{"formula": "hydroxylated (101) surface of α-cristobalite SiO₂, 4.9 OH nm⁻², all single silanols", "case": "reaction O-SiH2(NHtBu)* + NH3 → O-SiH2(NH2)* + tBuNH2 (co-reactant's ligand exchange; following O-H* + SiH2(NHtBu)2 → O-SiH2(NHtBu)* + tBuNH2; the grafted Si is bonded to one O of the surface), 1.63 nm² cell", "xc": "r²SCAN+rVV10", "remark": "not checked against measurements", "adsorption energy before reaction (negative if bound) [eV]": -0.68, "net reaction energy including product desorption, from separated reactants to separated products [eV]": 0.42, "energy of the separated products relative to the separated reactants, at the best site found [eV]": 0.15}
{"formula": "otherwise H-covered Si(001)-2×1", "case": "reaction Si2H6(g) → SiH3* + SiH3* (dissociative adsorption; SiH3 goes to the Si atom and SiH3 to the Sn atom) at the two atoms of one dimer (bare Si and bare Sn), 2.36 nm² cell", "xc": "HSE06-D3(BJ)//r²SCAN+rVV10 with a CCSD(T) cluster correction", "remark": "not checked against measurements", "adsorption energy before reaction (negative if bound) [eV]": -0.56}
{"formula": "H-terminated Si(111) with one H per top-layer Si atom", "case": "etch step H2O2(g) → H2O (near the surface, with no covalent bond to it) + O (on its neighbour Si and the site's own Si), with the surface's Si-Si (the named bond) parted (the first reaction of H2O2 near the Si-Si back bond of (*Si)2Si(OH)2; once the site has reacted with 1 H2O), 1.15 nm² cell", "xc": "HSE06-D3(BJ)//r²SCAN+rVV10 with a CCSD(T) cluster correction", "remark": "not checked against measurements", "adsorption energy before reaction (negative if bound) [eV]": -0.49, "ΔE_rxn (separated reactants → product) [eV]": -5.67}
{"formula": "otherwise H-terminated Si(001)-(2×1)", "case": "reaction PH3(g) → PH2* + H* (dissociative adsorption; PH2 goes to the Si atom and H to the Ge atom) at the two atoms of one dimer (bare Si and bare Ge), 2.36 nm² cell", "xc": "r²SCAN+rVV10", "remark": "not checked against measurements", "adsorption energy before reaction (negative if bound) [eV]": -1.18, "reaction energy ΔE, separated reactants → product [eV]": -2.12}
{"formula": "bilayer-stepped 4H-SiC(0001), otherwise H-saturated", "case": "reaction C3H8(g) → CH(CH3)2* + H* (dissociative adsorption) at two neighbouring atoms of a step's edge (bare C and bare C), 2.62 nm² cell", "xc": "RPBE//r²SCAN+rVV10", "remark": "not checked against measurements", "adsorption energy before reaction (negative if bound) [eV]": 0.16, "reaction energy ΔE, separated reactants → product [eV]": -1.07}
{"formula": "bare Ge(001)-2×1 surface", "case": "reaction C2H2(g) → C2H2* (addition to dangling bonds; one C atom bonds to each site) at the two atoms of one dimer (bare Ge and bare Ge), 2.56 nm² cell", "xc": "RPBE//r²SCAN+rVV10", "remark": "not checked against measurements", "adsorption energy before reaction (negative if bound) [eV]": 0.00, "reaction energy ΔE, separated reactants → product [eV]": -1.23}